Calculated properties

formula & symmetry & case & theory & remark & result \\
\hline
BaH$_{5}$O$_{3}$Cl & P4/nmm & Y substitutional on Ba (Y$_\text{Ba}$), 1 out of 4 & r2SCAN+D3(BJ) & - & substitution energy 2.78 eV \\
delta-WC & - & vanadium substitutional on W, 1 out of 18 & r²SCAN & - & lattice constant a 2.907 Å; lattice constant c 2.829 Å; mean distance from the doped site to its 6 nearest neighbours 2.185 Å; change in volume per atom -0.583 % \\
Sc$_{2}$PBi & P6$_{3}$/mmc & (11-20) face, film thickness 5.7 Å & HSEsol+SOC & doubtful: this k-mesh is coarse for a metal & electron affinity 4.05 eV \\
Pb$_{3}$MgS$_{2}$Se$_{2}$ & Pmm2 & neutral Pb monovacancy (V$_\text{Pb}$) (site 1 of 3), 32-atom simulation cell & HSE & - & theoretical widest gap near the Fermi level 0.756 eV; theoretical gap between filled and empty levels 0.000 eV \\
RhIrLa$_{2}$Mg$_{4}$ & Amm2 & (010) face, film thickness 8.3 Å & GGA-PBEsol & - & work function 3.30 eV \\
Ag$_{3}$Pd & P6$_{3}$/mmc & (0001) face, film thickness 11.6 Å & r2SCAN+D3(BJ) & doubtful & work function 4.57 eV \\
CuAcF$_{6}$ & R-3m & (11-20) face, film thickness 3.6 Å & vdW-DF2 & - & ionization energy 8.52 eV \\
Pt$_{2}$W & Cmcm & (001) face, film thickness 6.8 Å & r²SCAN & - & surface energy 2.08 J/m2 \\